* reaction H2* → 2 H* on Al/Ni-terminated NiAl(110) precovered with 12.8 Al per nm², lateral cell area: 0.94 nm²: rev-vdW-DF2 (remark: not checked against measurements) ΔEr (each adsorbed species calculated separately) -0.13 eV
* methylated amorphous SiO₂ with 2.8 × 10¹⁴ Si-CH₃/cm² and 1.4 × 10¹⁴ OH/cm² (SiOCH model), reaction [C2H3O2]* + Hf(NMe2)4 → NMe2* + [C2H3O2]Hf(NMe2)3 (Hf(NMe2)4 = tetrakis(dimethylamido)hafnium) at a full inhibitor layer of acetic acid (bound by AcOH + OH* → C2H3O2* + H2O; 0.7 per nm²), slab cell with a surface area of 1.45 nm²: r²SCAN+rVV10 (remark: not checked against measurements; one patch of a glass that a learned potential made; the slab may have a lower form) ΔE_rxn (separated reactants → separated products) -0.85 eV
* reaction Mo(acac)2* + O* → Mo(acac)* + CH3C(O)2CHC(CH3)O* on Mo(321), acac: acetylacetonate: r²SCAN+rVV10//rev-vdW-DF2 (remark: this method puts whole depositions too far uphill) ΔEr (each adsorbed species calculated separately) 0.45 eV
* clean Ge(001) 2×1, reaction Si (adatom) + Ge (top layer) → Si (top layer) + Ge (adatom) (an adatom's exchange into the top layer), lateral cell area of 2.56 nm²: rev-vdW-DF2//r²SCAN+rVV10 (remark: not checked against measurements) energy of the products relative to the reactants -0.14 eV, ΔE to the best-site product found -0.29 eV